Simulation summary

Within r²SCAN, SnAl₄InRh₆ (space group Amm2, orthorhombic) is found to have a volume of 14.7 Å³/atom. Within HSE06, Ge4TeSe3 (space group R-3m) is found to have a computed band gap of 0.25 eV. AuCuTi₂Si₂ (space group Pmc2₁, orthorhombic) was studied in r²SCAN, where its density equals 7.79 g/cm³, its energy above competing phases equals 22 meV/atom, its cohesive energy equals 4.86 eV/atom and its states at Fermi level equals 0.65 per eV per atom. a PtIr(313̄) slab (space group C2/m, monoclinic) was studied in PET-MAD, where its adsorption energy of whole H2O by a learned potential, which relaxed the structures equals -0.52 eV. Zr₄C₃ (space group C2/m, monoclinic) was studied in r²SCAN, where its computed band gap equals 0.00 eV. Within r²SCAN, PbZrRu₂ (space group Fm3̄m, cubic) is found to have a bulk modulus of 194 GPa. spinel Sn3N4 (space group Fd-3m) was studied in r2SCAN+rVV10, where its magnetic moment equals 0.00 μB/atom. HfW3N6 (space group P63/mcm) was studied in r²SCAN, where its formation energy equals -0.84 eV/atom. Within r²SCAN, Sn₇UCs₈I₈O₄₈ (space group C2, monoclinic) is found to have a shear modulus of 20 GPa and a Young's modulus of 53 GPa. Within r2SCAN+rVV10, Ni₇La₂Ca₃ (space group R3m, rhombohedral) is found to have a density of 5.01 g/cm³, an energy above competing phases of 37 meV/atom, a cohesive energy of 4.28 eV/atom and a states at Fermi level of 0.63 per eV per atom. Sn₈Ni₂₃Cr (space group Amm2, orthorhombic) was studied in r²SCAN, where its formation energy equals -0.11 eV/atom. Within the study of doping limits (r2SCAN, against HSE06's band edges), IrKO₂ (space group P6₃/mmc, hexagonal) is found to have a p-type doping limit above the valence-band top of -2.80 eV and a n-type doping limit below the conduction-band bottom of 2.54 eV. Within r²SCAN, CoTh₃ (space group Pnma, orthorhombic) is found to have a density of 11.62 g/cm³, an energy above competing phases of 20 meV/atom, a cohesive energy of 5.71 eV/atom and a states at Fermi level of 1.17 per eV per atom. alpha-LiFeO2-type InLiO₂ was studied in PBEsol, where its density equals 5.86 g/cm³ and its energy above competing phases equals -38 meV/atom. Ga3AsSe3 (space group Pc) was studied in r2SCAN+rVV10, where its shear modulus equals 30 GPa and its Young's modulus equals 74 GPa. Zr₃Li₂N₄ (space group P3m1, trigonal) was studied in r²SCAN, where its volume equals 11.2 Å³/atom.